Simulation summary

At the r2SCAN+rVV10 level, CeTeCl (space group P4/nmm) shows a tellurium electric field gradient (Vzz) of -9.11 ×10²¹ V/m², a η of the EFG at Te of 0.00, a chlorine electric field gradient (Vzz) of 4.63 ×10²¹ V/m², a η of the EFG at Cl of 0.00, a Cl quadrupolar coupling constant CQ (absolute value) of 9.16 MHz and a highest-frequency Cl NQR line of 4.58 MHz. At the r2SCAN level, Fe3PdSb8 (space group P2/m) shows a palladium electric field gradient (Vzz) of -3.99 ×10²¹ V/m², a η of the EFG at Pd of 0.91, a Pd quadrupolar coupling constant CQ (absolute value) of 63.7 MHz and a highest-frequency Pd NQR line of 17.1 MHz. At the r2SCAN level, TiCuIn (space group Cmcm) shows a titanium electric field gradient (Vzz) of 1.09 ×10²¹ V/m², a η of the EFG at Ti of 0.57, a Ti quadrupolar coupling constant CQ (absolute value) of 6.49 MHz, a highest-frequency Ti NQR line of 1.34 MHz, a copper electric field gradient (Vzz) of 0.40 ×10²¹ V/m² and a η of the EFG at Cu of 0.12. At the r2SCAN level, Zr3Rh2Au3 (space group P-62m) shows a zirconium electric field gradient (Vzz) of 5.59 ×10²¹ V/m², a η of the EFG at Zr of 0.03, a Zr quadrupolar coupling constant CQ (absolute value) of 23.8 MHz, a highest-frequency Zr NQR line of 7.13 MHz, a rhodium electric field gradient (Vzz) of 12.5 ×10²¹ V/m² and a η of the EFG at Rh of 0.00. At the r2SCAN level, Y3Rh2PtIn3 (space group P-62m) shows an yttrium electric field gradient (Vzz) of -2.51 ×10²¹ V/m², a η of the EFG at Y of 0.27, a rhodium electric field gradient (Vzz) of 12.0 ×10²¹ V/m², a η of the EFG at Rh of 0.00, an indium electric field gradient (Vzz) of 2.75 ×10²¹ V/m² and a η of the EFG at In of 0.28. According to r2SCAN, gamma-TiCu has a titanium electric field gradient (Vzz) of 2.53 ×10²¹ V/m², a η of the EFG at Ti of 0.00, a Ti quadrupolar coupling constant CQ (absolute value) of 15.1 MHz, a highest-frequency Ti NQR line of 3.24 MHz, a copper electric field gradient (Vzz) of -0.99 ×10²¹ V/m² and a η of the EFG at Cu of 0.00. According to r2SCAN, LuBiO3 (space group R3c) has a lutetium electric field gradient (Vzz) of 15.3 ×10²¹ V/m², a η of the EFG at Lu of 0.00, a Lu quadrupolar coupling constant CQ (absolute value) of 1292 MHz, a highest-frequency Lu NQR line of 277 MHz, a bismuth electric field gradient (Vzz) of -41.9 ×10²¹ V/m² and a η of the EFG at Bi of 0.00. At the r2SCAN level, Ca2RhIrSb2 (space group Ibam) shows an antimony electric field gradient (Vzz) of -10.8 ×10²¹ V/m², a η of the EFG at Sb of 0.10, a Sb quadrupolar coupling constant CQ (absolute value) of 142 MHz and a highest-frequency Sb NQR line of 42.5 MHz. At the r2SCAN+rVV10 level, Sc3In2Te6 (space group C2/m) shows an indium electric field gradient (Vzz) of -0.69 ×10²¹ V/m², a η of the EFG at In of 0.04, an In quadrupolar coupling constant CQ (absolute value) of 12.9 MHz and a highest-frequency In NQR line of 2.16 MHz. At the r2SCAN+rVV10 level, Rb2SnCl4F2 (space group C2/m) shows a rubidium electric field gradient (Vzz) of -2.78 ×10²¹ V/m², a η of the EFG at Rb of 0.91, a Rb quadrupolar coupling constant CQ (absolute value) of 8.97 MHz, a highest-frequency Rb NQR line of 5.07 MHz, a tin electric field gradient (Vzz) of -4.94 ×10²¹ V/m² and a η of the EFG at Sn of 0.09. At the r2SCAN level, Sc4RuRh2Sn (space group R-3m) shows a ruthenium electric field gradient (Vzz) of 3.35 ×10²¹ V/m², a η of the EFG at Ru of 0.00, a Ru quadrupolar coupling constant CQ (absolute value) of 37.2 MHz, a highest-frequency Ru NQR line of 11.2 MHz, a rhodium electric field gradient (Vzz) of -1.85 ×10²¹ V/m² and a η of the EFG at Rh of 0.00. According to r2SCAN+rVV10, Cs2YScTe4 (space group P2/m) has an yttrium electric field gradient (Vzz) of -0.68 ×10²¹ V/m², a η of the EFG at Y of 0.92, a scandium electric field gradient (Vzz) of 0.27 ×10²¹ V/m², a η of the EFG at Sc of 0.24, a Sc quadrupolar coupling constant CQ (absolute value) of 1.43 MHz and a highest-frequency Sc NQR line of 0.304 MHz.